First-principles data

## Cl₃Cs₂Fe₂I₃ (Cm)
AM05+U results
largest atomic spin magnetic moment: 3.687 μ_B

## AsCd₂Cl, ultrathin sheet
HSE results
theoretical bandgap energy: 0.54 eV